Simulation summary

DFT-r2SCAN gives orthorhombic intermetallic NbMoNi₆ (space group #25) a ρλ along the worst axis of 32.3 ×10⁻¹⁶ Ω m². DFT-r2SCAN gives orthorhombic intermetallic La₂RhPd (space group #38) a number of electrons in occupied 4d states per Pd atom of 9.2 and an occupied Pd 4d band center relative to the Fermi level of -3.51 eV.